Ag3Al2V3O12 (No. 230) / the study of doping limits (r2SCAN, against HSE06's band edges) / p-type Fermi-level pinning energy above the valence-band maximum 0.56 eV / n-type doping limit (E_CBM − EF) 1.64 eV